First-principles data

Task: estimate the HISS result for Ti2Mo2GeSi (P4mm) (on the lattice of Ti2V2GeSi).
Answer: mean density of states in a window of roughly ±0.2 eV centred on E_F 0.372 states/eV per atom

Q: What does r²SCAN+D3(BJ) give for MgLa2 (P4/mmm)?
A: The E_form is -0.1 eV per atom.

Task: estimate the LDA result for SeSi2 (Cmcm) (at a pressure of 2 GPa).
Answer: atomic volume 21 A^3/atom

Task: estimate the SevenNet-l3i5 (machine-learned potential) result for BBr2Cd2O3Rb (R32) (remark: without LO-TO splitting).
Answer: highest optical phonon frequency at Γ 1174 cm^-1

Task: estimate the MACE-MPA-0+D3(BJ) (machine-learned potential) result for Hf2PtS6 (P-3m1).
Answer: C44 9.33 GPa and Poisson's ratio (Voigt–Reuss–Hill average) 0.256

Q: What does r2SCAN give for AgCu3Sc4 (Im-3m) (remark: doubtful: it includes the strain energy of another functional's geometry)?
A: The E_form is -0.3 eV per atom.

Task: estimate the r2SCAN result for ordered Ga0.8Al0.2P0.8As0.2 (Imm2) ((010) in-plane biaxial strain of +0.8%).
Answer: static dielectric constant ε_0 11

Task: estimate the BLYP result for Hg3Pt2Sr (P6/mmm).
Answer: atomic volume 26 A^3/atom

Q: What does r2SCAN give for MgPb2Sn2Se5 (Imm2) (remark: doubtful: the gap is so narrow that the bands may be inverted)?
A: The orientationally averaged effective hole mass (harmonic average) is 0.207 mₑ.

Q: What does SCAN+rVV10 give for BiMg2SbSr (Cmcm)?
A: The E_form is -0.7 eV per atom.

Q: What does HLE16 give for CdZrSeO6 (P312) (remark: doubtful)?
A: The orientationally averaged effective hole mass (harmonic average) is 3.795 mₑ.

Q: What does PBEsol+DMFT give for D019 Fe3Sn ((0001) in-plane biaxial strain of +1.2%)?
A: The calculated bandgap is 0.0 eV.